DFT results

crystal, symmetry, theory, Debye temperature from elastic wave velocities [K]
Sc2InYN4 (scandium indium yttrium nitride), Cmmm, DFT-PBEsol, 642.7